HfZr5Al6 (C2/m), middle pair; r2SCAN+SOC (remark: doubtful: it includes the strain energy of another functional's geometry); pairwise interaction energy ΔE_int (positive = repulsive) -0.007 eV